DFT results

Q: What does DFT-HSE06 give for Al on C's site next to As on C's site in C (Fd-3m)?
A: The Eb (isolated defects minus complex) for (Al_C–As_C)•• from Al_C• + As_C• is 0.30 eV, the Eb (isolated defects minus complex) for (Al_C–As_C)• from Al_C× + As_C• is -0.14 eV and the Eb (isolated defects minus complex) for (Al_C–As_C)× from Al_C′ + As_C• is -0.36 eV.